First-principles data

crystal  space group  method  remark  largest atomic moment [μB]  magnetisation [T]  size of the spin polarisation at Fermi level [%]  lead of parallel spins over the best other order [meV per magnetic atom]
CoCr8Hf7F48  P-1, no. 2  r²SCAN+U  the magnetic order is undecided  3.19  0.40  100  0.0